Calculated properties

Task: estimate the r2SCAN on HSE06 geometries result for the $\mathrm{V_{Al}}$–$\mathrm{Zr_{Al}}$ pair in wurtzite aluminum nitride in P6$_{3}$mc, hexagonal (charge +1, spin 3/2, about Cs symmetry, nucleus: Al with 4 N at 1.88 to 1.89 Å, 1.89 Å from the atom with the most spin, mean of 2 alike) (remark: the ground state is unsure; the isotropic part lacks core polarization).
Answer: ²⁷Al isotropic hyperfine coupling constant -8.81 MHz and ²⁷Al dipolar hyperfine coupling b (A$_{∥}$ = a$_{iso}$ + 2b) 0.40 MHz